crystal  symmetry  theory  lowest optical phonon frequency at Γ [cm-1]  maximum zone-center phonon frequency with LO-TO splitting [cm-1]
ZnBeBr7Cl  C2/c  r2SCAN+rVV10  5  607